## intermetallic Ti2NbMo3 (space group #6)
HSE06 results
density of states within about 0.4 eV of the Fermi energy: 0.635 states/eV per atom